With GGA-PBEsol, we obtain for Al$_2$AgCo in P4/mmm (remark: doubtful) a net magnetization of 0.13 μB/atom.
Calculations on cubic perovskite AgNiF$_3$ with r2SCAN meta-GGA (remark: doubtful) yield an atomic volume of 11.9 Å3/atom.
With GGA-PBEsol, we obtain for NiPt$_2$Co in Pmmm a near-Fermi-level density of states (DOS, window half-width ≈ 0.2 eV) of 1.179 states/eV per atom, an average band velocity magnitude at E$_F$ of 3.058 10⁵ m/s, a spin polarization P close to the Fermi level of -58.11 % and a largest local magnetic moment (spin contribution) of 1.960 Bohr magnetons.
Calculations on Na$_5$In$_3$O$_4$ in Pm with GGA-PBEsol yield an E$_f$ of -1.04 eV/atom.
With GGA-PBEsol, we obtain for ZrHfGe$_2$O$_8$ in I$\bar{4}$ (-1.5% isotropic strain within the (001) plane) (remark: doubtful) a hole effective mass (harmonic mean over directions) of 1.407 m0.
Calculations on In2GaSb3 in Imm2 (+3.6% uniaxial strain along [100]) with PET-OMat-S (machine-learned potential) yield a total energy per atom referenced to zero strain of 6.835 meV atom⁻¹ and a uniaxial stress (tension positive) of 1.791 GPa.
With GGA-PBE, we obtain for NiCs$_2$O$_2$ in I4/mmm (lattice fixed to that of Rb$_2$NiO$_2$) a largest local magnetic moment (spin contribution) of 1.101 Bohr magnetons.
With vdW-DF2, we obtain for Ti$_2$HfGeO$_8$ in Cm an E$_f$ of -2.97 eV/atom.
Calculations on Al$_6$N$_5$P in P$\bar{6}$m2 with PET-OMat-S+D3(BJ) (machine-learned potential) yield an E$_f$ of -0.33 eV/atom.
With GFN1-xTB (tight binding), we obtain for Mo$_2$WNbS$_8$ in P$\bar{6}$m2 a near-Fermi-level density of states (DOS, window half-width ≈ 0.4 eV) of 0.249 states/eV per atom.
Calculations on WC-type niobium(III) nitride with PBE+rVV10L yield a near-Fermi-level density of states (DOS, window half-width ≈ 0.2 eV) of 0.112 states/eV per atom.
Calculations on Ba3Mn4Bi8 in P-1 with GGA-PBE yield an E$_f$ of -0.19 eV/atom.
With GGA-PBEsol, we obtain for Zr$_4$C$_3$N in R$\bar{3}$m (-2.25% isotropic strain within the (0001) plane) an atomic volume of 12.1 Å3/atom.
With PET-MAD-S 1.6 (machine-learned potential), we obtain for ordered Hf$_{0.5}$Zr$_{0.5}$O$_2$ in P$\bar{4}$m2 an atomic volume of 11.2 Å3/atom.
Calculations on Cd2Zn3S4Se in R3m (at 1.5 GPa) with r2SCAN meta-GGA yield a hole effective mass (harmonic mean over directions) of 0.374 m0.
With GGA-PBEsol, we obtain for Nb$_3$P in I$\bar{4}$2m an atomic volume of 16.1 Å3/atom.
Calculations on Ca6RhCr3O12 in R-3 with PBE+U yield a net magnetization of 0.14 μB/atom.
Calculations on scheelite-type zirconium orthogermanate with GGA-PBE (remark: doubtful) yield a hole effective mass (harmonic mean over directions) of 1.558 m0.
With GGA-PBEsol, we obtain for InTaScC in P6$_3$mc (+1.6% isotropic strain within the (0001) plane) a strain perpendicular to the (0001) plane of -0.779 %.
Calculations on GeF2 in Pnma (+1.5% biaxial strain in the (010) plane) with PBE+D3(BJ) yield a lattice parameter a of 8.550 angstrom, a b lattice parameter of 5.322 angstrom, a lattice constant c of 4.426 angstrom, a mass per unit volume of 3.649 g/cm^3, a nearest-neighbor distance averaged over all atoms of 1.901 angstrom and a d$_{min}$(Ge–first shell) of 1.852 angstrom. When unstrained GeF2 (orthorhombic, P212121) is measured, the density is 3.64 g/cm³ (298 K).
Calculations on a two-dimensional crystal of ReWO$_6$ with DFT-LDA (remark: doubtful) yield a near-Fermi-level density of states (DOS, window half-width ≈ 0.2 eV) of 0.247 states/eV per atom.
With GGA-PBE, we obtain for Sc2CoFeO6 in R3 a net magnetization of 0.10 μB/atom.
Calculations on rubidium hexachlorozirconate (Rb$_2$ZrCl$_6$) in Fm$\bar{3}$m (lattice fixed to that of Cs$_2$ZrCl$_6$) with GGA-PBE yield a lowest zone-centre optic mode frequency (negative when imaginary) of -32.60 cm-1, a mean electronic dielectric constant ε$_∞$ of 2.599, a long-wavelength index of refraction (isotropic average) of 1.612 and a double refraction (n$_e$ − n$_o$) of 0.000.
With PBE+D3(BJ), we obtain for ordered Ga$_{0.2}$Al$_{0.8}$P in Imm2 (remark: doubtful) an electron effective mass m* of 0.34 m0.